compound  system  theory  remark  C_Q(⁶⁷Zn) [MHz]  asymmetry ηQ of the quadrupole coupling tensor
InGaZnO₄ (amorphous, quench rate = 3 K/ps)  Zn atom (bonded to 4 O; 2.99 Å from the defect) at an O vacancy (charge +2; the missing O was bonded to 1 In, 1 Ga and 2 Zn; nearest metals Zn at 2.1 Å, Zn at 2.3 Å, In at 2.5 Å, Zn at 3.0 Å and Ga at 3.1 Å)  DFT-r2SCAN  such values missed their lab check; a learned potential made the glass; includes a lasting rearrangement of the glass  -19.0  0.12